r2SCAN+rVV10 + SOC predicts that Se-substitutional Al in freestanding ML 1T-PtSe2 (remark: such values missed their lab check) has a transition level above valence band (+1/0) of -0.04 eV, a transition level below conduction band (+1/0) of 1.44 eV, a transition level relative to the vacuum level (+1/0) of -5.80 eV, a transition level above valence band (0/-1) of 0.75 eV, a transition level below conduction band (0/-1) of 0.65 eV and a transition level relative to the vacuum level (0/-1) of -5.00 eV. r²SCAN gives an In atom (bonded to 5 O; 3.89 Å from the defect) at an O vacancy (charge +2; the missing O was bonded to 4 In; nearest metals In at 2.5 Å, In at 2.5 Å, In at 2.5 Å, In at 2.7 Å and In at 3.5 Å) in amorphous In2O3 (remark: not checked against measurements; a learned potential made the glass; without the cell's charged background, about 0.2 eV higher per unit of positive charge; with the core hole its sign may differ) an initial-state In 1s binding-energy shift (relative to its element's mean in the defect-free film) of -0.09 eV and an initial-state In 1s binding-energy shift (relative to the same atom without the defect) of 0.14 eV. r2SCAN+rVV10//rev-vdW-DF2 gives the reaction NiCp(NO)* → Ni(Cp)* + NO* on Ni-terminated δ-Ni2Si(100) (axes b < a < c) precovered with 5.7 CH3 per nm² (supercell area of 1.05 nm²) (remark: the same calculation in rev-vdW-DF2 missed its lab check on clean surfaces' barriers; the layer rearranges into a higher form than its reference, and a lower one may exist; DFT didn't follow the whole path; it binds differently on the clean surface) an energy of the transition state less that on the clean surface, both relative to the gas of 1.65 eV. DD-r2SCAN + one-dimensional multiphonon theory with HSE06 coupling gives S_C in cubic diamond (C) (total magnetic moment 0 μB for q = 0 and 1 μB for q = -1) (remark: a lower electronic state was found; from an extrapolated curve; such values missed their lab check badly, and real capture can be far faster) a direct multiphonon capture cross-section at 300 K (electron capture at charge 0) of 4.9e-15 cm².